Computed values

crystal, symmetry, method, bulk modulus [GPa]
MnFeCo3Pt3, "Pmmm, No. 47", PET-OMat-S (machine-learned potential), 103